Computed values

According to r²SCAN, Ta2MoN (space group Amm2) has a total magnetic moment per atom of 0.00 μ_B/atom. At the r2SCAN+U level, Cu2FeGa3O8 (space group C2/m) shows a total magnetic moment per atom of 0.00 μ_B/atom. According to r²SCAN, LaNbO4 (space group P3121) has a total magnetic moment per atom of 0.00 μ_B/atom. According to GGA-PBEsol, akimotoite (MgSiO3) (space group R-3) has a total magnetic moment per atom of 0.00 μ_B/atom. According to r²SCAN, PaFe4Ni8 (space group I4/mmm) has a total magnetic moment per atom of 1.13 μ_B/atom. At the r2SCAN+rVV10 level, ZrMoO5 (space group C2221) shows a total magnetic moment per atom of 0.00 μ_B/atom. At the r²SCAN level, Mg2IrO4 (space group C2/m) shows a total magnetic moment per atom of 0.00 μ_B/atom. At the r²SCAN level, Re2C (space group P63mc) shows a total magnetic moment per atom of 0.00 μ_B/atom.